With optB88-vdW//rev-vdW-DF2, we obtain for AlI4 adsorbed on Al-terminated γ-TiAl(110) (remark: the same calculation in rev-vdW-DF2 missed its lab check) a formation energy (against Al(s), HI(g) and H2(g)) of -6.10 eV.
With rev-vdW-DF2, we obtain for the reaction acac* → CH3C(CH)O* + CH3CO* on Si-terminated CoSi2(111) (acac: acetylacetonate) (remark: this method missed its lab check) an activation barrier from the adsorbed reactant of 0.63 eV.
Calculations on an O atom (bonded to 1 Ga and 2 Zn; 3.13 Å from the defect) at interstitial H (charge -1; as H on metal; nearest metals Zn at 1.6 Å, Zn at 1.7 Å, Ga at 3.7 Å, In at 3.8 Å and Zn at 3.9 Å) in amorphous InGaZnO4 of low density (4.75 g/cm³) with HSE06 on r2SCAN geometries (remark: such values missed their lab check; a learned potential made the glass; usually not the lowest form at this charge; includes a lasting rearrangement of the glass) yield a quadrupole coupling C_Q of ¹⁷O of 5.30 MHz.
With PBEsol + Landauer transport, we obtain for the L10 TiAl(101) / 4 atomic planes of hcp Ru(0001) / L10 TiAl(101) junction (stacked bottom to top, 2:4:2 surface unit cells, max. strain 2.7%, parallel close-packed directions, aligned electrodes) (remark: the same calculation in r2SCAN missed its lab check on sharp joins of pure metals; an idealized interface; its magnetic state is unsure) a specific resistance of one spin channel alone (spin up) of 2.89 fΩ m² and a specific resistance of one spin channel alone (spin down) of 2.89 fΩ m².
With a collision-limit estimate on r2SCAN-D4//PBE0-D3(BJ), we obtain for the gas-phase reaction ScCl2(OMe) → ScCl2 + OMe (remark: not checked against measurements) a log10 of an upper bound on the high-pressure rate constant in s⁻¹ (200 °C) of -34.6, a log10 of an upper bound on the high-pressure rate constant in s⁻¹ (300 °C) of -25.4 and a log10 of an upper bound on the high-pressure rate constant in s⁻¹ (400 °C) of -19.0.
With r2SCAN+rVV10 with HSE06 band edges, we obtain for Mg_W in 2H-tungsten diselenide (under the most favourable growth conditions for the dopant, Δμ_Mg = -2.88 eV and Δμ_W = -1.7 eV relative to the elemental phases) (remark: not checked against measurements) a formation energy with Fermi level at valence band top (charge 0) of 3.56 eV, a formation energy with Fermi level at valence band top (charge -1) of 3.94 eV, a formation energy with Fermi level at valence band top (charge -2) of 5.01 eV, a formation energy with Fermi level at valence band top (charge -3) of 6.53 eV and a formation energy with Fermi level in mid gap of 3.19 eV.
With HISS, we obtain for C_i in beta-silicon nitride (P63/m, #176) (N↑ − N↓ equivalent to 0 μB at q = +4 and 1 μB at q = +3) (remark: an unsure charge correction; such barriers missed their lab check, and real ones can be far lower) a classical capture barrier from the configuration-coordinate curves (hole capture at charge +3) of 0.17 eV and a Marcus capture barrier (hole capture at charge +3) of 0.15 eV.
With HSE06-D3(BJ)//r2SCAN+rVV10, we obtain for the reaction GaH(g) + H* → GaH2* (insertion in a surface bond) at a surface In atom on InN(0001):H (0.75 ML H coverage, 1.30 nm² surface cell) (remark: not checked against measurements) an activation barrier (from the adsorbed state) of 1.08 eV, a transition-state energy (relative to the separated reactants) of -1.49 eV and an overall barrier (largest rise from any state to a later one) of 1.08 eV.
With r2SCAN with spin–orbit coupling + a Boltzmann size-effect model, we obtain for Li2AuGa (F-43m, #216) (monocrystalline, zero surface specularity, mean over crystallographic orientations) (remark: not checked against measurements; its bulk resistivity comes from a calculation that missed its lab check) a thin-film resistivity at 295 K (5 nm thick) of 17.5 μΩ cm, a thin-film resistivity at 295 K (10 nm thick) of 13.3 μΩ cm, a thin-film resistivity at 295 K (20 nm thick) of 11.1 μΩ cm and a thin-film resistivity at 295 K (50 nm thick) of 9.75 μΩ cm.
Calculations on the transition state of the gas-phase reaction HfCpCl3 + Si(OCH3)(OSiH3)3 → Hf(CH3O)CpCl2 + SiCl(OSiH3)3 (singlet path; second reactant: a molecular model of a methoxy group; surface modeled: silica) with ωB97X-D3(BJ) (remark: another of the model's groups binds in the highest saddle, which may lie too low) yield a Hf-Cl distance (breaking bond) of 2.71 Å, a Hf-Cl Mayer bond order (breaking bond) of 0.46, a Si-O distance (breaking bond) of 1.74 Å, a Si-O Mayer bond order (breaking bond) of 0.83, a Hf-O distance (forming bond) of 2.21 Å and a Hf-O Mayer bond order (forming bond) of 0.44.
Calculations on LaCu2Si2 (I4/mmm) (r2SCAN structure) with HSE06 + Boltzmann transport with a constant relaxation time (remark: the same calculation in r2SCAN missed its lab check on Hall coefficients for a constant mean free path) yield an ordinary weak-field Hall coefficient at 295 K (negative if electron-like) (field along a) of 3.30 ×10⁻¹⁰ m³/C, an ordinary weak-field Hall coefficient at 295 K (negative if electron-like) (field along c) of 0.991 ×10⁻¹⁰ m³/C and an ordinary weak-field Hall coefficient at 295 K (negative if electron-like) (averaged over directions) of 2.53 ×10⁻¹⁰ m³/C.
Calculations on an F atom (bonded to B, and to Mo of the surface; one of 3 alike) of intact adsorbed BF3 on adsorbate-free Mo(110) (surface coverage 0.89 nm⁻²) with r2SCAN ΔSCF on r2SCAN+rVV10 geometries (remark: its lab check passed, but had no case like this) yield a core-level F 1s binding energy (from the Fermi level, calibrated to one measured line) of 686.13 eV.
Calculations on an O atom (bonded to 4 Zn at 1.94 to 2.08 Å) in non-crystalline In-Zn oxide of metal composition In:Zn = 1:3 (pristine structure from quench run 3) with r²SCAN (remark: such values missed their lab check; a learned potential made the glass) yield a quadrupole coupling C_Q of ¹⁷O of 3.35 MHz and a field-gradient asymmetry η of 0.89.
With HSE06 (partly with r2SCAN force constants) + T-matrix and Boltzmann transport, we obtain for Cu_C in 4H-silicon carbide (4H polytype, quasi-cubic C site, charge q = 0, spin moment 3 μB, defect density 1 × 10²⁰ cm⁻³) (remark: the same calculation in r2SCAN missed its lab check; leaves out scattering by the defect's spin or reorientation; from a small supercell, whose images affect the defect strongly) a mean phonon-defect scattering rate from the force-constant change alone (2 THz) of 0.23 ns⁻¹, a mean phonon-defect scattering rate from the force-constant change alone (3 THz) of 1.4 ns⁻¹, a mean phonon-defect scattering rate from the force-constant change alone (4 THz) of 7.1 ns⁻¹, a mean phonon-defect scattering rate from the force-constant change alone (6 THz) of 290 ns⁻¹, a mean phonon-defect scattering rate from the force-constant change alone (8 THz) of 110 ns⁻¹ and a mean phonon-defect scattering rate from the force-constant change alone (12 THz) of 110 ns⁻¹.
With PBE0-D3(BJ)//ωB97X-D3(BJ), we obtain for gaseous AuMe(CO) (name: carbonyl(methyl)gold) (remark: not checked against measurements) a vertical ionization energy of 9.50 eV, an adiabatic ionization energy of 9.25 eV, an adiabatic electron affinity of 0.23 eV and an anion vertical detachment energy of 0.96 eV.
With GGA-PBEsol, we obtain for Rh5Ga2As (Pbam, #55) (r²SCAN meta-GGA geometry, axes labelled b, a, c from longest to shortest) a product ρλ of resistivity and mean free path (constant mean free path, along a) of 19.1 ×10⁻¹⁶ Ω m², a product ρλ of resistivity and mean free path (constant mean free path, along b) of 20.9 ×10⁻¹⁶ Ω m², a product ρλ of resistivity and mean free path (constant mean free path, along c) of 14.2 ×10⁻¹⁶ Ω m² and a product ρλ of resistivity and mean free path (constant mean free path, from the conductivity's mean over directions) of 17.6 ×10⁻¹⁶ Ω m².